Simulation summary

According to HSE06 ΔSCF on r²SCAN+rVV10 geometries, a surface Zr atom (bonded to 6 O, and to N of the adsorbate; 1.3 Å below the adsorbate-free surface's top heavy atom) beside intact adsorbed SiH2(NEt2)2 on clean m-ZrO2(-111) (coverage 0.75 per nm²) (remark: its lab check passed, but had no case like this; less sure for a transition metal in a compound) has a core-level Zr 3d5/2 binding-energy shift (relative to the substrate's own line) of 0.20 eV.